First-principles data

DFT (r2SCAN) gives Y2Ir3AuGa4 (P-4m2) a Fermi-level density of states of 0.48 per eV per atom.
DFT (r2SCAN) gives AcMnO2S (Cmcm) an average electron effective mass of 2.80 m₀.
DFT (r2SCAN) gives Co4Sn5 (P2_1/m) a density of states at the Fermi energy including spin-orbit interaction of 0.32 per eV per atom.
DFT (r2SCAN) gives CaYGa (Cmcm) an interband part of Im ε(ω) at a photon energy of 3 eV of 6.1 and an interband part of Im ε(ω) at a photon energy of 5 eV of 5.6.
DFT (r2SCAN) predicts that VNi2Pd6 (C2/m) has a V 3d partial density of states at the Fermi level per eV per V atom of 1.24, a Ni 3d partial density of states at the Fermi level per eV per Ni atom of 1.39 and a Pd 4d partial density of states at the Fermi level per eV per Pd atom of 0.60.
DFT (r2SCAN) gives W2AlB2 (P4/mbm) a real part of the relative permittivity at 633 nm of 13 and an imaginary relative permittivity (2nk) at 633 nm of 13.
DFT (r2SCAN) gives Sc5RuCu4 (P4/mmm) a shear modulus of 47.1 GPa, a tensile modulus of 123 GPa, a Poisson's ratio of 0.30, a ρ of 5.72 g/cm^3, a B of 104 GPa and an elastic anisotropy (universal index) of 0.05.
DFT (r2SCAN) gives Pd5Pt6Bi (Immm) an interband part of Im ε(ω) at a photon energy of 3 eV of 13 and an interband part of Im ε(ω) at a photon energy of 5 eV of 5.3.